formula  space group  theory  remark  E$_{mix}$ (ref. PtSe$_{2}$ and PtTe$_{2}$, both P$\bar{3}$m1) [meV per atom]
Pt3Te5Se  R3  SevenNet-l3i5 (machine-learned potential)  doubtful: it includes the strain energy of another functional's geometry  8.497
PtTeSe  P3m1  LDA  doubtful: it includes the strain energy of another functional's geometry  5.269